DFT-r2SCAN run on amorphous In-Ga-Zn oxide (In:Ga:Zn = 1:2:1), Zn atom (neighbours O at 1.91, 1.93 and 1.94 Å; nearest metal Ga at 2.79 Å; 1.96 Å from the defect) at an O vacancy (charge +1; the missing O was bonded to 1 In, 2 Ga and 1 Zn; nearest metals Ga at 1.9 Å, Zn at 2.0 Å, In at 2.3 Å, Ga at 2.5 Å and Ga at 3.1 Å) (remark: a learned potential made the glass; this form is never the stable one in HSE06) finished: site-projected s spin magnetisation (PAW sphere) = 0.017 electrons, spin-up minus spin-down p occupancy of the atom's PAW sphere = 0.035 electrons, on-site d spin population (PAW sphere) = 0.018 electrons
DFT-r2SCAN run on amorphous GaZnO_x (Ga/Zn = 5/1), O atom (neighbours Ga at 1.77 Å (which has 4 O), Ga at 1.85 Å (4 O); 2.72 Å from the defect) at an O vacancy holding one H (charge 0; as H on metal; the missing O was bonded to 3 Ga; nearest metals Ga at 1.7 Å, Ga at 2.2 Å, Ga at 2.3 Å, Zn at 3.2 Å and Ga at 3.5 Å) (remark: a learned potential made the glass; this form is never the stable one in HSE06) finished: site-projected s spin magnetisation (PAW sphere) = 0.003 electrons, spin-up minus spin-down p occupancy of the atom's PAW sphere = 0.040 electrons
DFT-r2SCAN run on amorphous oxide with a metal composition of In:Ga:Zn = 2:1:1, In atom (neighbours O at 2.16, 2.17, 2.20, 2.21, 2.28 and 2.29 Å; nearest metal Zn at 3.09 Å; 4.8 Å from the defect) at an O vacancy (charge +1; the missing O was bonded to 1 Ga and 2 Zn; nearest metals Ga at 1.8 Å, Zn at 2.0 Å, Zn at 2.8 Å, Zn at 3.0 Å and Zn at 3.3 Å) (remark: a learned potential made the glass; this form is never the stable one in HSE06) finished: site-projected s spin magnetisation (PAW sphere) = 0.001 electrons, spin-up minus spin-down p occupancy of the atom's PAW sphere = 0.001 electrons, on-site d spin population (PAW sphere) = 0.001 electrons
DFT-r2SCAN run on amorphous In-Ga-Zn oxide (In:Ga:Zn = 1:3:2), Zn atom (neighbours O at 1.92, 1.94 and 2.09 Å; H at 1.66 Å; nearest metal Ga at 2.80 Å; 1.66 Å from the defect) at an O vacancy holding one H (charge 0; as H on metal; the missing O was bonded to 2 Ga and 1 Zn; nearest metals Ga at 1.7 Å, Ga at 1.8 Å, Zn at 2.0 Å, Ga at 3.5 Å and Zn at 3.6 Å) (remark: a learned potential made the glass; this form is never the stable one in HSE06) finished: site-projected s spin magnetisation (PAW sphere) = 0.003 electrons, spin-up minus spin-down p occupancy of the atom's PAW sphere = 0.008 electrons, on-site d spin population (PAW sphere) = 0.016 electrons
HSE06 on r2SCAN geometries run on amorphous Ga-Zn oxide (Ga:Zn = 1:5), Zn atom (neighbours O at 1.94, 1.97, 1.99 and 2.16 Å; H at 1.77 Å; nearest metal Zn at 2.69 Å; 1.77 Å from the defect) at interstitial H (charge 0; as H on metal; nearest metals Zn at 1.8 Å, Zn at 1.8 Å, Zn at 2.6 Å, Zn at 2.7 Å and Zn at 3.1 Å) (remark: a learned potential made the glass; the structure isn't a minimum in HSE06; this form is never the stable one in HSE06) finished: site-projected s spin magnetisation (PAW sphere) = -0.014 electrons, spin-up minus spin-down p occupancy of the atom's PAW sphere = -0.002 electrons, on-site d spin population (PAW sphere) = 0.067 electrons
HSE06 on r2SCAN geometries run on amorphous oxide with a metal composition of In:Ga:Zn = 3:2:1, In atom (neighbours O at 2.05, 2.10, 2.11, 2.18 and 2.38 Å; nearest metal In at 3.10 Å; 3.86 Å from the defect) at an O vacancy (charge +1; the missing O was bonded to 2 In and 1 Ga; nearest metals In at 1.8 Å, In at 2.1 Å, Ga at 2.3 Å, In at 3.0 Å and Ga at 3.4 Å) (remark: a learned potential made the glass; it may ionize in a larger cell; this form is never the stable one in HSE06) finished: site-projected s spin magnetisation (PAW sphere) = 0.002 electrons, spin-up minus spin-down p occupancy of the atom's PAW sphere = 0.000 electrons, on-site d spin population (PAW sphere) = 0.000 electrons
LAK on r2SCAN geometries run on a-InGaZnO4 (low density, 5.24 g/cc), Zn atom (neighbours O at 1.85, 1.90 and 2.06 Å; nearest metal Ga at 2.97 Å; 6.06 Å from the defect) at an O vacancy (charge +1; the missing O was bonded to 2 In and 1 Ga; nearest metals In at 2.4 Å, In at 2.5 Å, Ga at 3.1 Å, Ga at 3.1 Å and In at 3.5 Å) (remark: a learned potential made the glass; this form is never the stable one in HSE06) finished: site-projected s spin magnetisation (PAW sphere) = 0.015 electrons, spin-up minus spin-down p occupancy of the atom's PAW sphere = 0.027 electrons, on-site d spin population (PAW sphere) = 0.018 electrons
DFT-r2SCAN run on amorphous InGaO_x (In/Ga = 1/5), Ga atom (neighbours O at 1.81, 1.85, 1.85 and 1.94 Å; H at 2.18 Å; nearest metal Ga at 2.73 Å; 2.18 Å from the defect) at interstitial H (charge 0; as H on metal; nearest metals Ga at 2.2 Å, Ga at 2.9 Å, In at 3.1 Å, Ga at 3.3 Å and Ga at 3.3 Å) (remark: a learned potential made the glass; the structure isn't a minimum in HSE06; this form is never the stable one in HSE06) finished: site-projected s spin magnetisation (PAW sphere) = -0.007 electrons, spin-up minus spin-down p occupancy of the atom's PAW sphere = -0.001 electrons, on-site d spin population (PAW sphere) = 0.014 electrons
LAK on r2SCAN geometries run on amorphous In-Ga-Zn oxide (In:Ga:Zn = 1:1:2), Zn atom (neighbours O at 1.88, 1.90 and 1.99 Å; nearest metal Zn at 2.75 Å; 2.03 Å from the defect) at an O vacancy (charge +1; the missing O was bonded to 2 In and 2 Zn; nearest metals In at 2.0 Å, Zn at 2.0 Å, In at 2.5 Å, Zn at 2.6 Å and Zn at 3.5 Å) (remark: a learned potential made the glass; this form is never the stable one in HSE06) finished: site-projected s spin magnetisation (PAW sphere) = -0.005 electrons, spin-up minus spin-down p occupancy of the atom's PAW sphere = 0.010 electrons, on-site d spin population (PAW sphere) = 0.023 electrons
LAK on r2SCAN geometries run on amorphous InZnO_x (In/Zn = 1/3), Zn atom (neighbours O at 1.85, 1.87 and 2.24 Å; nearest metal Zn at 2.67 Å; 2.44 Å from the defect) at an O vacancy (charge +1; the missing O was bonded to 2 In and 2 Zn; nearest metals In at 2.0 Å, Zn at 2.4 Å, In at 2.5 Å, Zn at 2.7 Å and Zn at 2.8 Å) (remark: a learned potential made the glass; it may ionize in a larger cell; this form is never the stable one in HSE06) finished: site-projected s spin magnetisation (PAW sphere) = 0.009 electrons, spin-up minus spin-down p occupancy of the atom's PAW sphere = 0.020 electrons, on-site d spin population (PAW sphere) = 0.019 electrons
LAK on r2SCAN geometries run on amorphous oxide with a metal composition of In:Ga:Zn = 2:3:1, Zn atom (neighbours O at 1.94, 1.94 and 1.96 Å; nearest metal Zn at 2.57 Å; 1.88 Å from the defect) at an O vacancy (charge +1; the missing O was bonded to 1 In, 1 Ga and 2 Zn; nearest metals Zn at 1.9 Å, Zn at 1.9 Å, Ga at 2.0 Å, In at 2.4 Å and In at 3.3 Å) (remark: a learned potential made the glass; the structure isn't a minimum in HSE06; this form is never the stable one in HSE06) finished: site-projected s spin magnetisation (PAW sphere) = 0.053 electrons, spin-up minus spin-down p occupancy of the atom's PAW sphere = 0.061 electrons, on-site d spin population (PAW sphere) = 0.008 electrons
LAK on r2SCAN geometries run on amorphous form of Ga2O3, Ga atom (neighbours O at 1.81, 1.88, 1.89 and 1.93 Å; nearest metal Ga at 3.01 Å; 4.31 Å from the defect) at an O vacancy (charge +1; the missing O was bonded to 3 Ga; nearest metals Ga at 1.7 Å, Ga at 1.9 Å, Ga at 2.5 Å, Ga at 3.0 Å and Ga at 3.5 Å) (remark: a learned potential made the glass; this form is never the stable one in HSE06) finished: site-projected s spin magnetisation (PAW sphere) = 0.003 electrons, spin-up minus spin-down p occupancy of the atom's PAW sphere = 0.005 electrons, on-site d spin population (PAW sphere) = 0.001 electrons
LAK on r2SCAN geometries run on amorphous InGaO_x (In/Ga = 2/1), In atom (neighbours O at 2.02, 2.03, 2.11, 2.36 and 2.51 Å; nearest metal Ga at 3.18 Å; 2.6 Å from the defect) at an O vacancy (charge +1; the missing O was bonded to 1 In and 2 Ga; nearest metals Ga at 2.1 Å, Ga at 2.5 Å, In at 2.6 Å, In at 3.3 Å and Ga at 3.3 Å) (remark: a learned potential made the glass; it may ionize in a larger cell; this form is never the stable one in HSE06) finished: site-projected s spin magnetisation (PAW sphere) = 0.005 electrons, spin-up minus spin-down p occupancy of the atom's PAW sphere = 0.001 electrons, on-site d spin population (PAW sphere) = 0.000 electrons
LAK on r2SCAN geometries run on amorphous In-Ga-Zn oxide (In:Ga:Zn = 4:1:1), O atom (neighbours In at 2.12 Å (which has 5 O), In at 2.17 Å (6 O), In at 2.23 Å (5 O), In at 2.24 Å (6 O); 2.74 Å from the defect) at an O vacancy (charge +1; the missing O was bonded to 4 In; nearest metals In at 2.2 Å, In at 2.2 Å, In at 2.3 Å, In at 2.7 Å and In at 3.8 Å) (remark: a learned potential made the glass; it may ionize in a larger cell; this form is never the stable one in HSE06) finished: site-projected s spin magnetisation (PAW sphere) = 0.009 electrons, spin-up minus spin-down p occupancy of the atom's PAW sphere = 0.054 electrons
DFT-r2SCAN run on amorphous InZnO_x (In/Zn = 5/1), Zn atom (neighbours O at 1.97, 2.02, 2.07 and 2.08 Å; H at 1.70 Å; nearest metal Zn at 2.76 Å; 1.7 Å from the defect) at an O vacancy holding two H (charge +1; as two H on metals; the missing O was bonded to 3 In; nearest metals In at 2.1 Å, In at 2.1 Å, In at 2.2 Å, Zn at 3.3 Å and Zn at 3.4 Å) (remark: a learned potential made the glass; the structure isn't a minimum in HSE06; this form is never the stable one in HSE06) finished: site-projected s spin magnetisation (PAW sphere) = -0.012 electrons, spin-up minus spin-down p occupancy of the atom's PAW sphere = 0.003 electrons, on-site d spin population (PAW sphere) = 0.079 electrons
HSE06 on r2SCAN geometries run on amorphous oxide with a metal composition of In:Ga:Zn = 1:4:1, O atom (neighbours Zn at 1.97 Å (which has 4 O), Zn at 2.00 Å (5 O), Ga at 2.03 Å (5 O), In at 2.35 Å (4 O); 3.25 Å from the defect) at an O vacancy holding one H (charge 0; as H on metal; the missing O was bonded to 1 In, 1 Ga and 1 Zn; nearest metals Ga at 1.7 Å, In at 1.8 Å, Zn at 2.1 Å, Ga at 3.5 Å and Zn at 3.6 Å) (remark: a learned potential made the glass; it may ionize in a larger cell; this form is never the stable one in HSE06) finished: site-projected s spin magnetisation (PAW sphere) = 0.008 electrons, spin-up minus spin-down p occupancy of the atom's PAW sphere = 0.048 electrons